Fe2Ge (P6_3/mmc, hexagonal) by DFT-LDA -> density of states N(E) averaged over approximately EF ± 0.2 eV 0.950 states/eV per atom, spin polarization near EF -40.12 %, largest atomic spin magnetic moment 2.478 Bohr magnetons
T′-La2CuO4 (I4/mmm, tetragonal), under 2 GPa pressure by GGA-PBE (remark: doubtful) -> density of states N(E) averaged over approximately EF ± 0.2 eV 0.117 states/eV per atom